- Ba5N6Si2 (No. 19), interstitial N: r2SCAN with HSE06 band edges unpaired electron number in the q = +2 state 1, unpaired electron number in the q = +1 state 2, unpaired electron number in the q = 0 state 1, unpaired electron number in the q = -1 state 0.00, unpaired electron number in the q = -3 state 0.00
- β-Ga2O3 (C2/m), Be on Ga's site next to Mg on Ga's site: HSE06 hybrid DFT pair binding energy (EF = Ev + Eg/2, isolated defects minus complex) -0.37 eV, pair binding energy (n-type limit, EF = Ec, isolated defects minus complex) -0.37 eV, pair binding energy (neutral pair from neutral constituents, isolated defects minus complex) 0.70 eV
- NaPZn (No. 129), interstitial P: r2SCAN with HSE06 band edges zero-phonon line energy E_ZPL for capture of a hole by the defect with charge 0 1.19 eV, relaxation energy for hole capture in charge state 0 0.63 eV, avg. phonon energy (h⁺ capture at q = 0) 24 meV, lower limit of the Huang-Rhys parameter for hole capture at q = 0 25.8, classical barrier ΔEb for non-radiative hole capture in the 0 charge state 0.13 eV, luminescence band maximum for radiative capture of a hole by the defect with charge 0 0.56 eV
- Cl3I (No. 14), Se-on-Cl substitution, Wyckoff 4e, x = 0.29, y = 0.08, z = 0.32, equilibrated with the competing phases the compound would decompose into: r2SCAN+rVV10 with HSE06 band edges defect formation energy at mid-gap 3.29 eV
- Ge2STe (No. 11): r2SCAN meta-GGA atomic volume 25.2 Å³/atom
- O2Si (No. 14), (100) surface, top layer O, then Si, from the bulk band edges: r2SCAN meta-GGA electron affinity χ 3.44 eV; vs experiment: O2Si (phase not stated): electron affinity 0.9 eV
- N5Ta3 (No. 63), La-on-Ta substitution, Wyckoff site 8f, x = 0, y = 0.13, z = 0.56: DD-RSH-CAM charge-state transition level (+4/0) referenced to the VBM 0.78 eV, charge-state transition level (+4/0) under the CBM 1.57 eV, charge-state transition level (0/-2) referenced to the VBM 1.51 eV, charge-state transition level (0/-2) under the CBM 0.84 eV
- B4 MgSe: r2SCAN+rVV10 with HSE06 band edges p-type doping limit above the VBM 0.33 eV, depth of the n-type pinning level below EC -0.61 eV